Computed values

RbAgSnCl6 (space group #163) by r2SCAN+rVV10 → E_hull 50 meV atom⁻¹, E_coh 3.06 eV/atom, density ρ 3.15 g cm⁻³, SOC-corrected formation energy -1.355 eV/atom
Ba5In2Sn5 (space group C2/m) by r2SCAN meta-GGA → Sn 5s PDOS per atom integrated over occupied states 1.6, centroid of the occupied Sn 5s PDOS (EF = 0) -6.75 eV, Sn 5p PDOS per atom integrated over occupied states 3.4, centroid of the occupied Sn 5p PDOS (EF = 0) -1.50 eV
FePt8Al2 (space group #12) by r2SCAN meta-GGA → magnetic moment at the Fe site 3.45 μB
Rh2IrPd (space group #166) by r2SCAN meta-GGA → 11 component of the elastic stiffness tensor in Voigt notation 495 GPa, 12 component of the elastic stiffness tensor in Voigt notation 187 GPa, 13 component of the elastic stiffness tensor in Voigt notation 151 GPa, 33 component of the elastic stiffness tensor in Voigt notation 486 GPa, 44 component of the elastic stiffness tensor in Voigt notation 110 GPa, 14 component of the elastic stiffness tensor in Voigt notation 31.3 GPa